## Ca5N2SeS in Cm
DFT-PBEsol results
energy of mixing from Ca5N2Se2 and Ca5N2S2 in the C2/m structure: 2.400 meV/atom